Calculated properties

cerium protactinium oxide Ce₆Pa₄O₁₉ (space group Cm, no. 8) by r²SCAN -> D(EF) 0.55 per eV per atom
Y₃Rh₃InSn₂ intermetallic (space group Amm2, no. 38) by r²SCAN -> bare Drude plasma energy 3.28 eV, minimum Drude plasma frequency over polarization directions 2.81 eV, position of the lowest plasmon resonance 14.15 eV, solar absorptance of an opaque sample 47 %, visible transmittance T_vis at a film thickness of 10 nm 26 %, width of the hyperbolic frequency range 0.00 eV
Mg₂Cu₃Zn intermetallic (space group P6₃/mmc, no. 194) by r²SCAN -> ratio of absorption cross-section to particle volume for a small sphere suspended in water at wavelengths of 400 to 700 nm 18 μm²/μm³, ratio of absorption cross-section to particle volume for a small sphere suspended in water at wavelengths of 700 to 1350 nm 2.7 μm²/μm³
Mo₄Rh₂Ir₃ intermetallic (space group C2/m, no. 12) by r²SCAN -> optical dielectric constant (real part, 633 nm) -5.4, imaginary part of the relative permittivity at 633 nm 42
CaLa₂Ir intermetallic (space group R3̄m, no. 166) by r²SCAN -> ε2^inter(3 eV) 7.1, ε2^inter(5 eV) 5.7
GeO₂N (space group Pm, no. 6) by r2SCAN with spin–orbit coupling -> spin splitting ΔEVB 0.00 meV, spin-orbit-induced spin splitting in the conduction band 0.00 meV
ZrPd₈Al₂ intermetallic (space group Immm, no. 71) by r²SCAN -> ħω_p 4.19 eV, vF,rms 5.41 ×10⁵ m/s, ρ0λ product 16.7 ×10⁻¹⁶ Ω m², smallest principal plasma frequency 3.66 eV, largest principal plasma frequency 4.72 eV, resistivity scaling figure of merit ρλ for the best axis 14.0 ×10⁻¹⁶ Ω m²
RbAg(SO₄)₂ (space group P1̄, no. 2) by r2SCAN shifted to the HSE06 gap -> refractive index extrapolated to infinite wavelength 2.12, ion-clamped dielectric constant 4.48, refractive index at 589 nm 2.72, long-wavelength Δn 0.791, refractive-index anisotropy at 589 nm 1.702, energy at which direct absorption first reaches 1 per micrometre 2.32 eV
AuCr₂HS₄ (space group P6̄m2, no. 187) by r²SCAN -> effective mass of electrons 0.86 m_e
Li₃Mg₂BrO₆ (space group C2/m, no. 12) by r2SCAN shifted to the HSE06 gap -> refractive index extrapolated to infinite wavelength 2.27, ion-clamped dielectric constant 5.16, refractive index at 589 nm 2.41, long-wavelength Δn 0.064, refractive-index anisotropy at 589 nm 0.066, Abbe number Vd 11
Cr₅Rh intermetallic (space group P4/mmm, no. 123) by r²SCAN -> Bader volume averaged over Cr sites 12.3 Å3, Bader volume averaged over Rh sites 17.8 Å3
strontium titanium oxide Sr₂Ti₂O₅ (space group Cc, no. 9) by r2SCAN+U -> Bader volume averaged over Sr sites 16.5 Å3, Bader volume averaged over Ti sites 9.7 Å3, Bader volume averaged over O sites 15.0 Å3
CsTiP₂O₇ (space group P2₁/c, no. 14) by r2SCAN+U -> effective mass of electrons 9.40 m_e
Li₂PbGeO₄ (space group Pmn2₁, no. 31) by r²SCAN -> number of electrons in occupied 6s states per Pb atom 1.7, mean energy of the filled lead 6s states measured from the valence band edge -5.65 eV, number of electrons in occupied 6p states per Pb atom 1.0, mean energy of the filled lead 6p states measured from the valence band edge -3.00 eV, number of electrons in occupied 4s states per Ge atom 0.5, mean energy of the filled germanium 4s states measured from the valence band edge -7.05 eV
La₂Zn₂In₃ intermetallic (space group Cmcm, no. 63) by r²SCAN -> mean atoms-in-molecules (AIM) charge on La 1.40 e, mean atoms-in-molecules (AIM) charge on Zn -0.28 e, mean atoms-in-molecules (AIM) charge on In -0.75 e
BaRh2O4 (space group Pmmn) by r2SCAN shifted to the HSE06 gap -> refractive index for 589 nm light polarised parallel to the a-axis 2.50, real part of the refractive index for E ∥ b at 589 nm 2.26, refractive index along the c axis at 589 nm 2.51